| formula | case | method | remark | result |
|---|---|---|---|---|
| amorphous SiO<sub>2</sub> surface with an OH density of 4.1 nm⁻² | reaction O-[C3H9Si]* + InMe3 → O-InMe2* + [C3H9Si]Me (InMe3 = trimethylindium) at a full inhibitor layer of (dimethylamino)trimethylsilane (bound by SiMe3(NMe2) + H* → SiC3H9* + C2H7N; 2.8 per nm²), in-plane cell area 1.45 nm², pressure of the gas 10 Pa | transition-state theory on ωB97M-V//r²SCAN+rVV10 | not checked against measurements; one patch of a glass that a learned potential made; the slab has a lower form; with estimated vibrations | log10 of the rate constant from the adsorbed state in s⁻¹ at 250 °C -11.6 |
| bare W(110) surface | reaction SiMe3(OMe) → SiMe3* + OMe* (SiMe3(OMe) = methoxytrimethylsilane), in-plane cell area 1.13 nm², pressure of the gas 10 Pa | transition-state theory on rev-vdW-DF2//r²SCAN+rVV10 | this method missed its lab check on sticking probabilities; with estimated vibrations | log10 of the rate constant from the adsorbed state in s⁻¹ at 250 °C 7.0 |
| a-Si<sub>3</sub>N<sub>4</sub> surface bearing 4.3 NH<sub>2</sub> groups and 4.3 NH groups per nm² | reaction Ru(PhEt)(Et-chd) → Ru(PhEt)* + Et-chd (Ru(PhEt)(Et-chd) = (1-ethyl-1,4-cyclohexadiene)(ethylbenzene)ruthenium) at a full inhibitor layer of acetylacetone (enol) (bound by Hacac + NH2* → C5H7O2* + NH3; 3.4 per nm²), in-plane cell area 1.16 nm², pressure of the gas 10 Pa | transition-state theory on rev-vdW-DF2//r²SCAN+rVV10 | not checked against measurements; crowded by its periodic images; from a constrained structure, not a true saddle; its edge-sharing tetrahedra may be unusually reactive; one patch of a glass that a learned potential made; the slab has a lower form; with estimated vibrations | log10 of the rate constant from the adsorbed state in s⁻¹ at 250 °C -39.7 |
| amorphous Al<sub>2</sub>O<sub>3</sub> surface with an OH density of 7.2 nm⁻² | reaction O-[C3H7Cl2Si]* + MoCl5 → O-MoCl4* + [C3H7Cl2Si]Cl at a full inhibitor layer of trichloro(propyl)silane (bound by Si(nPr)Cl3 + H* → SiC3H7Cl2* + HCl; 2.7 per nm²), less one molecule per cell,, in-plane cell area 1.11 nm², pressure of the gas 10 Pa | transition-state theory on rev-vdW-DF2//r²SCAN+rVV10 | not checked against measurements; an unconfirmed saddle; one patch of a glass that a learned potential made; the slab has a lower form; with estimated vibrations | log10 of the rate constant from the adsorbed state in s⁻¹ at 400 °C 1.4 |
| amorphous HfO<sub>2</sub> surface with an OH density of 6.7 nm⁻² | reaction O-H* + HfCp(NMe2)3 → O-Hf(C5H5)(NMe2)2* + HNMe2 (HfCp(NMe2)3 = (cyclopentadienyl)tris(dimethylamido)hafnium) at a full inhibitor layer of hexanethiol (bound by HexSH + OH* → C6H13S* + H2O; 4.2 per nm²), in-plane cell area 1.19 nm², pressure of the gas 10 Pa | transition-state theory on optB88-vdW//r²SCAN+rVV10 | not checked against measurements; from a constrained structure, not a true saddle; one patch of a glass that a learned potential made; with estimated vibrations | log10 of the rate constant from the adsorbed state in s⁻¹ at 250 °C -44.3 |